Simulation summary

crystal & space group & system & method & remark & trace of the relaxation volume tensor for q = -4, E$_{F}$ at the VBM [Å3] & defect relaxation volume in charge state -4 at E$_{F}$ = E$_{CBM}$ [Å3] \\
\hline
monoclinic HfZrO$_{4}$ & Pc & W$_{\mathrm{Hf}}$-V$_{\mathrm{Zr}}$ associate, ordered phase of the alloy, minimum-energy defect configuration at each q & r2SCAN & not checked against measurements & 7.8 & -0.6 \\